Computed values

Rb3U3SnSe8 [R-3m, No. 166] by r2SCAN+rVV10 → mean Bader charge (Rb) 0.80 e, mean Bader charge (U) 1.93 e, mean Bader charge (Sn) 0.93 e, mean Bader charge (Se) -1.14 e
C4H8B8N2 [C2/c, No. 15] by r2SCAN+rVV10 → mean Bader charge (C) -0.50 e, mean Bader charge (H) -0.58 e, mean Bader charge (B) 1.14 e, mean Bader charge (N) -1.22 e